{"compound": "bare TiN(100) vs. a-SiO2, σ(OH) = 4.1 nm⁻²", "system": "initial uptake of MoCl5 after the inhibitor aniline (100 Pa; a full layer wherever it stays), precursor pressure of 10 Pa", "method": "transition-state theory on rev-vdW-DF2//r2SCAN+rVV10 (no better than guessing on published processes)", "remark": "this method missed its lab check on sticking probabilities; first steps on ideal surfaces, not a film's selectivity; one patch of a glass that a learned potential made; the limits are for a further step that takes 1 s or no time; the slab has a lower form; this approach missed its lab check on selectivity; uptake on SiO2 may be too low; uptake on TiN(100) is rough", "lower-bound estimate of the decadic logarithm of the uptake-rate ratio of TiN(100) to SiO2 at 400 °C": -9.1, "lower-bound estimate of the decadic logarithm of the uptake-rate ratio of TiN(100) to SiO2 at 550 °C": -10.2, "log10 of the TiN(100)/SiO2 uptake rate ratio, upper limit, at 400 °C": -7.7, "log10 of the TiN(100)/SiO2 uptake rate ratio, upper limit, at 550 °C": -6.4}